Computed values

Formula  Symmetry  System  Functional  Remark  Result
NaS$_2$Sn  R$\bar{3}$m  r2SCAN-relaxed structure  r2SCAN + Boltzmann transport with a constant mean free path  this method missed its lab check; the lattice has imaginary phonons at 295 K in one or more functionals; a component's sign depends on the scattering that is assumed; so anisotropic that a polycrystal's value can lie far from the mean  ordinary Hall effect (OHE) coefficient in a weak a-axis magnetic field at 295 K (negative for electrons) 0.456 ×10⁻¹⁰ m³/C; ordinary weak-field Hall coefficient at 295 K with the field along the c axis (negative for electron-like carriers) -3.88 ×10⁻¹⁰ m³/C; direction-averaged initial slope dρ_H/dB of the ordinary Hall resistivity at 295 K (negative if electron-like) -0.988 ×10⁻¹⁰ m³/C
α-quartz SiO2  P3221  Ge on Si's site next to interstitial F, charge -1, atom: Ge with 4 O at 1.78 to 1.83 Å and 1 F at 1.84 Å, part of the defect  DFT (r2SCAN)  -  ground-state Bader charge of Ge 2.62 e
AlN(10-10), with one NH2 on each top Al and one H on each top N  -  reaction N-AlMe(OiPr)* + H → N-Al(OiPr)* + CH4 (ligand's removal by a hydrogen atom; following N-H* + AlMe2(OiPr) → N-AlMe(OiPr)* + CH4; the grafted Al is bonded to one N and one NH2 of the surface), 0.93 nm² cell  transition-state theory on rev-vdW-DF2//r2SCAN+rVV10  not checked against measurements  log10 of the rate in s⁻¹ per unoccupied site for gas-phase reactant at 1 Torr crossing the barrier at 100 °C -2.8; log10 of the rate in s⁻¹ per unoccupied site for gas-phase reactant at 1 Torr crossing the barrier at 200 °C -1.1; log10 of the rate in s⁻¹ per unoccupied site for gas-phase reactant at 1 Torr crossing the barrier at 300 °C -0.1; log10 of the rate in s⁻¹ per unoccupied site for gas-phase reactant at 1 Torr crossing the barrier at 400 °C 0.7; log₁₀ of the first-order rate constant for reaction from the adsorbed state, in s⁻¹, at 100 °C 1.4; log₁₀ of the first-order rate constant for reaction from the adsorbed state, in s⁻¹, at 200 °C 3.9
amorphous WO3 with 4.1 OH per nm² (a model of tungsten's native oxide)  -  reaction Ru(tmm)(CO)3 → Ru(tmm)(CO)2* + CO (Ru(tmm)(CO)3 = tricarbonyl(trimethylenemethane)ruthenium) at a full inhibitor layer of trimethoxy(propyl)silane (bound by Si(nPr)(OMe)3 + H* → SiC5H13O2* + CH4O; 2.0 per nm²), less one molecule per cell,, 1.46 nm² cell  rev-vdW-DF2//r2SCAN+rVV10  not checked against measurements; a structure isn't fully relaxed; one patch of a glass that a learned potential made  ΔE$_{rxn}$ (separated reactants → adsorbed products) 1.08 eV
In-Ga-Zn oxide (amorphous, 1:2:1 metal atomic ratio)  -  O atom (of those within 4 Å) whose 1s level changes most at an O vacancy holding two H (charge 0)  LAK on r2SCAN geometries  such values missed their lab check; a learned potential made the glass; some sites include a lasting rearrangement of the glass  average absolute ¹⁷O quadrupole coupling constant C_Q for 4 sites 3.21 MHz; min abs(C_Q) of ¹⁷O over 4 sites 1.79 MHz; ¹⁷O C_Q magnitude (max of 4 sites) 4.78 MHz; ¹⁷O C_Q magnitude std. dev. (1σ, 4 sites) 1.26 MHz
amorphous gallium-zinc oxide (1:2 Ga:Zn)  -  Zn atom (bonded to 4 O; 3.66 Å from the defect) at interstitial H (charge +1; as a hydroxyl; nearest metals Zn at 2.5 Å, Zn at 2.7 Å, Zn at 2.8 Å, Ga at 2.8 Å and Ga at 3.1 Å)  DFT (r2SCAN)  not checked against measurements; a learned potential made the glass; includes a lasting rearrangement of the glass; without the cell's charged background, about 0.2 eV higher per unit of positive charge; with the core hole its sign may differ  initial-state ΔBE(Zn 1s) vs. the Zn mean in the defect-free film -0.60 eV; initial-state ΔBE(Zn 1s) vs. the same atom without the defect -0.09 eV
the gas-phase dissociation CS2 → CS + S  -  -  CCSD(T)//ωB97X-D3(BJ)  not checked against measurements  BDE at 0 K 4.45 eV
atomic Ni adsorbed on Ni-terminated δ-Ni2Si(100) (axes b < a < c)  -  -  r2SCAN+rVV10//rev-vdW-DF2  the same calculation in rev-vdW-DF2 missed its lab check  formation energy relative to Ni(s) 0.20 eV
Si(001)-(2×1)-Cl surface  -  reaction AsH3(g) + Cl* → AsH2* + HCl(g) (exchange with a surface group; the two bonds swap partners) at a surface Ge atom next to Ge, 2.36 nm² simulation cell  RPBE//r2SCAN+rVV10  not checked against measurements; includes a rearrangement after desorption  ΔE‡_overall, largest rise from any state to a subsequent one, desorption step included 1.64 eV
clean (110) facet of W  -  HfI4 adsorbed on a full inhibitor layer of trimethoxy(propyl)silane (bound by Si(nPr)(OMe)3 → SiC5H13O2* + CH2O* + ½ H2; 2.0 per nm²), less one molecule per cell,, 1.48 nm² periodic slab model  transition-state theory on r2SCAN+rVV10  not checked against measurements; the reference layer relaxed to a lower form; with estimated vibrations  k$_B$ T² d ln k$_{des}$/dT for molecular desorption at 250 °C 4.57 eV; log10 of the pre-exponential factor for molecular desorption in s⁻¹ at 250 °C 18.8; log10 of the rate constant for non-dissociative desorption in s⁻¹ at 150 °C -35.6; log10 of the rate constant for non-dissociative desorption in s⁻¹ at 250 °C -25.2; log10 of the rate constant for non-dissociative desorption in s⁻¹ at 350 °C -18.2
Ag$_2$CaGe$_2$  I4/mmm  -  r2SCAN + SOC + Boltzmann transport  the same calculation in r2SCAN missed its lab check  electron-phonon resistivity at 373 K along [100] 18.1 μΩ-cm; phonon-limited electrical resistivity along c at 373 K 10.7 μΩ-cm; phonon-limited electrical resistivity at 373 K, averaged over directions 14.7 μΩ-cm
InGaZnO$_4$ (amorphous, quench rate = 270 K/ps)  -  O atom (bonded to 2 In and 1 Zn; to 3 In and 1 Zn without the defect; 2.70 Å from the defect) at an O vacancy holding one H (charge -1; as H on metal; the missing O was bonded to 2 In, 1 Ga and 1 Zn; nearest metals Zn at 1.8 Å, In at 1.8 Å, Ga at 1.9 Å, In at 2.7 Å and Ga at 3.3 Å)  LAK on r2SCAN geometries  such values missed their lab check; a learned potential made the glass; it may ionize in a larger cell; metals trap two of the electrons, and in HSE06 such forms are almost never as stable as charge +1; includes a lasting rearrangement of the glass; the sign means little, as η is near 1  ¹⁷O C_Q 3.94 MHz
1-dimethylamino-2-methyl-2-propanol adsorbed on hydroxylated α-Al2O3(0001), with 15.3 bridging OH per nm²  -  intact molecule, surface coverage 0.73 nm^-2  r2SCAN+rVV10  -  Q$_{Bader}$(adsorbate), net -0.01 e; vacuum-level change caused by the adsorbate -0.06 eV
H_i near the interfaces of the Hf$_{0.5}$Zr$_{0.5}$O$_2$/SiO$_2$/Si(001) stack  -  0.3 Å into the amorphous SiO2 from interface 4, the lower (001) face of Si against SiO2, bonded to 1 O at charge +1, bonded to 1 Si at charge -1, Fermi level at the VBM of Si, against H2 molecules  HISS  one site in one model; not checked against measurements  defect formation energy in charge state +1 0.16 eV; defect formation energy in charge state 0 1.75 eV
In-Ga-Zn oxide (amorphous, 1:1:4 metal atomic ratio)  -  O atom (neighbours Zn at 1.91 Å (which has 4 O), Zn at 1.96 Å (4 O), Zn at 2.00 Å (4 O), Zn at 2.11 Å (4 O); 3.46 Å from the defect) at an O vacancy holding one H (charge +1; as H on metal; the missing O was bonded to 4 Zn; nearest metals Zn at 2.1 Å, Zn at 2.3 Å, Zn at 2.4 Å, Zn at 2.6 Å and Zn at 3.3 Å)  DFT (r2SCAN)  not checked against measurements; a learned potential made the glass; includes a lasting rearrangement of the glass; without the cell's charged background, about 0.2 eV higher per unit of positive charge; with the core hole its sign may differ  initial-state ΔBE(O 1s) vs. the O mean in the defect-free film 0.14 eV; initial-state ΔBE(O 1s) vs. the same atom without the defect 0.66 eV
In-Ga-Zn oxide (amorphous, 10:1:1 metal atomic ratio)  -  In atom (bonded to 5 O; to 6 O without the defect; 2.37 Å from the defect) at an O vacancy holding one H (charge -1; as H on metal; the missing O was bonded to 3 In; nearest metals In at 2.1 Å, In at 2.2 Å, In at 2.4 Å, Ga at 2.9 Å and In at 3.5 Å)  HSE06 on r2SCAN geometries  such values missed their lab check, which had only other elements; a learned potential made the glass; it may ionize in a larger cell; metals trap two of the electrons, and in HSE06 such forms are almost never as stable as charge +1; includes a lasting rearrangement of the glass; the sign means little, as η is near 1  QCC C_Q for In-115 192 MHz
gas-phase reaction Co(dmp)3 → Co(dmp)2 + dmp  -  dmp: 3-dimethylaminopropyl  a collision-limit estimate on ωB97M-V//PBE0-D3(BJ)  not checked against measurements; a ground state's spin is unsure; at the collision or kT/h limit  log₁₀ of the upper-bound high-pressure-limit rate coefficient in s⁻¹ at 400 °C 13.1
amorphous In-Ga-Zn oxide (In:Ga:Zn = 2:1:1)  -  O atom (bonded to 3 In and 1 Zn; to 1 In, 1 Ga and 1 Zn without the defect; 3.36 Å from the defect) at interstitial H (charge -1; as a hydroxyl; nearest metals Ga at 2.4 Å, Zn at 2.6 Å, Ga at 2.6 Å, Ga at 2.6 Å and In at 2.9 Å)  HSE06 on r2SCAN geometries  such values missed their lab check; a learned potential made the glass; the structure isn't a minimum in HSE06; metals trap two of the electrons, and in HSE06 such forms are almost never as stable as charge +1; includes a lasting rearrangement of the glass  ¹⁷O C_Q -0.84 MHz
monoclinic P21/c HfO$_2$ with 6.25% cation-site In doping and 1.56% of O sites vacant for charge compensation  -  polar-phase (111) in-plane lattice, ε$_∥$ = +2%, this phase in its lowest-energy epitaxial orientation, single quasirandom Hf$_{30}$In$_2$O$_{63}$ supercell  DFT (r2SCAN)  not checked against measurements  pseudocubic lattice parameter, shortest axis 4.959 Å; intermediate edge length of the pseudocubic cell 5.132 Å; largest pseudocubic lattice parameter 5.308 Å
gaseous TaF5(CO)  -  name: carbonylpentafluorotantalum  ωB97M-V//ωB97X-D3(BJ)  not checked against measurements  adiabatic ionization energy (rearranged cation) 11.52 eV; vertical electron affinity 0.47 eV; EA (adiabatic) 1.71 eV; vertical photodetachment energy of the anion 2.87 eV
amorphous indium-zinc oxide (1:2 In:Zn)  -  O atom (neighbours Zn at 2.01 Å (which has 4 O), Zn at 2.03 Å (5 O), In at 2.05 Å (4 O), In at 2.25 Å (4 O); 2.44 Å from the defect) at an O vacancy (charge 0; the missing O was bonded to 4 In; nearest metals In at 1.7 Å, In at 1.8 Å, In at 2.5 Å, Zn at 2.9 Å and In at 2.9 Å)  LAK on r2SCAN geometries  such values missed their lab check; a learned potential made the glass; includes a lasting rearrangement of the glass  ¹⁷O C_Q 3.41 MHz; quadrupolar asymmetry parameter η$_Q$ 0.28
gas-phase reaction Al(CH2CHCH2)(N(CH3)2)2 → Al(CH2CHCH)(N(CH3)2) + HN(CH3)2  -  -  optB88-vdW//PBE0-D3(BJ)  the same calculation in ωB97M-V missed its lab check on main-group barriers; the saddle lies below the separated products  ΔH‡_298 (single step) 143.6 kJ/mol
C2H6 adsorbed on bare Ru(0001)  -  coverage 0.99 per nm², intact  r2SCAN+rVV10  -  d$_{min}$(H_ads-Ru_surf) 2.21 Å; largest Δd(C-H) on adsorption 0.022 Å; largest change in C-C bond length on adsorption -0.008 Å
reaction Co(CH2CHCH2)(CO)3(g) + Si2H6(g) → CoSi2(s) + 1/2 C2H4(g) + C2H2(g) + 3 CO(g) + 7/2 H2(g)  -  -  ωB97M(2) with measured sublimation enthalpies and rev-vdW-DF2's formation energy of the solid  the same calculation in ωB97M-V missed its lab check  reaction enthalpy at 298 K 3.87 eV
AP-stacked bilayer PtSe$_2$ along the sliding path from AbC AcB to AbC BaC  -  with -2% biaxial strain applied, stacking notation starts at the bottom, capitals mark anions  rev-vdW-DF2  not checked against measurements; sensitive to the choice of valence shells  γ$_{DW}$ (shear, Frenkel-Kontorova) 0.855 eV/nm; tensile domain wall energy (Frenkel-Kontorova model) 1.466 eV/nm; width of a tensile stacking boundary according to the Frenkel-Kontorova model 4.69 nm
TiSi (titanium monosilicide)  Pnma  0.2 atomic percent excess titanium  RPBE + transition-state theory with r2SCAN vibrations  the same calculation in r2SCAN missed its lab check on diffusion in compounds; leaves out a mechanism that could be faster; a lower path may exist  E$_a$ of the net-transport (non-tracer) diffusivity of Si along a at 300 °C 2.74 eV; log10 of the mass-transport (non-tracer) diffusion coefficient of Si along the a axis in cm²/s at 100 °C -40.0; log10 of the mass-transport (non-tracer) diffusion coefficient of Si along the a axis in cm²/s at 300 °C -27.0; log10 of the mass-transport (non-tracer) diffusion coefficient of Si along the a axis in cm²/s at 400 °C -23.4
Rh$_2$Si  Pnma  O substituting for Rh in an off-center position, Rh site, Wyckoff 4c, nearest neighbor Si, d$_{NN}$ = 2.47 Å  DFT (r2SCAN)  not checked against measurements  defect formation energy relative to the lowest-energy O site at the Rh-rich limit where a native defect becomes spontaneous 1.10 eV; defect formation energy relative to the lowest-energy O site at the Si-rich limit where a native defect becomes spontaneous 0.10 eV; relative formation energy of O (most stable site = 0) at chemical potentials midway between the two limits 0.10 eV
AlP (aluminum monophosphide)  F$\bar{4}$3m  screw-oriented perfect dislocation, Burgers vector 1/2⟨110⟩, line along ⟨110⟩, core structure: glide set, reconstructed with a double period, dipole array with cores 19 Å apart  DFT (r2SCAN)  this method missed its lab check  relative core energy ΔE$_{core}$ (vs the r2SCAN ground-state core) 0.039 eV/Å
reaction Rh(C2H4)2Cp(g) + 25/2 N2O(g) → Rh(s) + 2 C2H4(g) + 5 CO2(g) + 25/2 N2(g) + 5/2 H2O(g)  -  -  optB88-vdW//rev-vdW-DF2  this method missed its lab check, putting depositions too far uphill  reaction energy (electronic) -30.71 eV; free energy change of the reaction at 200 °C, 1 bar of each gas -37.44 eV; free energy change of the reaction at 300 °C, 1 bar of each gas -38.71 eV; free energy change of the reaction at 400 °C, 1 bar of each gas -40.00 eV
gas-phase dissociation GaMe2(OCH2CF3)⁻ → GaMe2 + OCH2CF3⁻  -  -  ωB97M-V//ωB97X-D3(BJ)  not checked against measurements  energy change on dissociation at 0 K 2.13 eV
In-Ga-Zn oxide (amorphous, 5:1:3 metal atomic ratio)  -  O atom (neighbours Ga at 1.85 Å (which has 4 O), Zn at 1.97 Å (4 O), In at 2.11 Å (5 O), Zn at 2.46 Å (3 O); 3.19 Å from the defect) at an O vacancy (charge 0; the missing O was bonded to 2 In and 2 Zn; nearest metals Zn at 1.7 Å, Zn at 1.8 Å, In at 2.4 Å, In at 2.7 Å and Zn at 2.7 Å)  HSE06 ΔSCF on r2SCAN geometries  not checked against measurements; a learned potential made the glass  O 1s binding energy relative to the average for oxygen in the defect-free film 0.34 eV
bilayer model 2 of a-SiO$_2$ on top of a-InGaZnO$_4$  -  O atom (bonded to 1 Ga at 1.89 Å, 2 Zn at 1.91 to 2.20 Å and 1 In at 2.09 Å; 2.9 Å into the amorphous InGaZnO4 from the interface) in a stack  PBEsol ΔSCF on HSE06 geometries  atoms' shifts narrowly missed their lab check; one small model of the interface  O 1s XPS peak shift towards higher binding energy from the average position inside the amorphous InGaZnO$_4$ 0.04 eV; initial-state O 1s core-level shift with respect to the average line position inside the a-InGaZnO$_4$ -0.02 eV; final-state term of ΔE$_B$(O 1s) relative to the mean line inside the a-InGaZnO$_4$ 0.06 eV